formula, symmetry, theory, n_∞, high-frequency relative permittivity, n(589 nm), long-wavelength refractive-index anisotropy, Δn(589 nm), Abbe number
Li4CrTaO6, C2, r2SCAN+U shifted to the HSE06 gap, 1.95, 3.81, 1.99, 0.089, 0.098, 38